First-principles data

In the lab, BS (rhombohedral (r-BS), R-3m) shows an optical gap of 3.1 eV (powder, absorption onset at 400 nm, p-type, UV-vis absorption). With HSE06, we obtain for rhombohedral BS (boron monosulfide) (R-3) a calculated bandgap of 4.09 eV.